Q: What does r2SCAN on a learned potential's paths give for aluminum diffusing interstitially in Al9Ru2Ba (space group No. 191) (path: the easiest that leads in all three directions)?
A: The activation energy for migration in all three dimensions is 1.10 eV.

Task: estimate the r2SCAN with HSE06 band edges result for nitrogen replacing oxygen (N_O) in MgSeO4 (space group No. 62) (4c position, (x, y, z) = (0.12, 0.25, 0.79), μi fixed by equilibrium with the crystal's decomposition products).
Answer: defect formation enthalpy with the Fermi energy at midgap 5.30 eV

Q: What does r²SCAN give for Sc2BiSe (space group R-3m)?
A: The Sc–Se nearest-neighbor distance is 2.78 angstrom and the Sc–Bi nearest-neighbor distance is 2.96 angstrom.

Task: estimate the r2SCAN+rVV10 result for Mg3Se2S (space group Cc).
Answer: Mg–S nearest-neighbor distance 2.45 angstrom and Mg–Se nearest-neighbor distance 2.56 angstrom

Task: estimate the r2SCAN+U result for the (01-2) surface of Na2Ni(SeO4)2·2H2O (space group P-1) (ending in H over H, 2 O and Na).
Answer: H surface-atom displacement along the outward normal, referenced to the slab center -0.19 angstrom

Q: What does r²SCAN give for the (001) surface of Y5CaSe6 (space group No. 12) (terminated by 3 Se over 3 Y)?
A: The workfunction is 4.99 eV.

Q: What does r2SCAN with HSE06 band edges give for a sulfur-site vacancy (V_S) in AgLaOS (space group No. 129) (remark: further charges may be stable; The perfect crystal gains by a distortion that a defect or a carrier set off in another calculation, so it is probably unstable at 0 K, and these numbers are for the undistorted form)?
A: The zero-phonon line for electron capture in charge state +1 is 1.53 eV, the reorganisation energy λ for electron capture by a centre of charge +1 is 0.48 eV, the average phonon energy for electron capture in charge state +1 is 22 meV, the lower bound on the Huang–Rhys factor S for electron capture in charge state +1 is 22.2, the classical barrier for electron capture by multiphonon emission at a center of charge +1 is 0.57 eV and the Eem (radiative e⁻ capture, initial charge +1) is 1.05 eV.

Task: estimate the r²SCAN result for the (103) surface of Os2NdSi2 (space group No. 139) (terminated by Os over Si).
Answer: tensile surface stress τ averaged over in-plane directions 0.7 N/m

Task: estimate the HSE06 result for carbon replacing oxygen (C_O) in SnPO3F (space group No. 14) (4e site (0.31, 0.19, 0.54)).
Answer: trap level Et − Ev (+2/+1) 0.36 eV, trap depth Ec − Et (+2/+1) 4.09 eV, trap level Et − Ev (-1/-2) 2.64 eV and trap depth Ec − Et (-1/-2) 1.82 eV

Task: estimate the r2SCAN+rVV10 with HSE06 band edges result for C10H14Cl2N4O7P2 (space group C2/c).
Answer: p-type pinning level above the valence band edge 1.28 eV

Task: estimate the r2SCAN+rVV10 with HSE06 band edges result for vanadium replacing bismuth in orthorhombic Bi2Se3 (4c site (0.34, 0.25, 0.96), most favorable growth conditions for this defect).
Answer: formation energy at the VBM for charge state +2 0.21 eV, formation energy at the VBM for charge state +1 0.60 eV, formation energy at the VBM for charge state 0 1.20 eV and formation energy at the VBM for charge state -1 2.16 eV

Q: What does r²SCAN give for the (001) surface of RuAl6 (space group Cmcm) (ending in half a plane of Al over 2 Al and, on the other side, ending in half a plane of Al over RuAl2)?
A: The surface energy averaged over both terminations is 1.36 J/m^2 and the tensile surface stress averaged over both faces and all in-plane directions is 1.4 N/m.